Compound; Symmetry; Case; Method; Remark; Result; measured
chalcopyrite CuBSe2; I-42d; Te substituting for Cu, 1 in 10; DFT (r2SCAN); -; "lattice constant a 5.409 Å; lattice constant c 9.559 Å; mean distance from the doped site to its 4 nearest neighbours 2.733 Å; change in volume per atom 3.437 %"; -
Ca2Ir2GaSi; P4mm, No. 99; -; DFT (r2SCAN); -; "lattice constant a 4.200 Å; lattice constant c 6.924 Å; density 7.647 g/cm³; mean distance to the nearest neighbour 2.639 Å; mean distance from Si to its 4 nearest neighbours 2.396 Å"; -
HfSn2S5Se; Cm, No. 8; -; HSE06+D3; -; calculated band gap 1.6 eV; -
PbO; Pnma; sheet, 2 layers; vdW-DF; doubtful; hole mass (harmonic mean over directions) 0.593 m_e; -
chalcopyrite ZnSnAs2; -; -; DFT-PBEsol; -; "elastic constant C44 42.14 GPa; Poisson's ratio (Hill average) 0.277; longitudinal speed of sound in a polycrystal 4.333 km/s; transverse speed of sound in a polycrystal 2.405 km/s; elastic Debye temperature 272.5 K"; transverse speed of sound = 2.49 km/s, Debye temperature = 271 K (chalcopyrite)
Y8C3NS4; R-3m, No. 166; Cl substituting for S (site 2 of 2), substitution level 1/8; r2SCAN+rVV10+SOC; doubtful: it includes the strain energy of another functional's geometry; substitution energy 0.7 eV; -
VMo11; Immm, No. 71; -; DFT-PBEsol; -; elastic Debye temperature 466.4 K; -
Ti3VAl2N2; P3m1, No. 156; (11-20) slab, 5.9 Å slab; DFT (LDA); doubtful: it includes the strain energy of another functional's geometry; surface energy 2.6 J/m²; -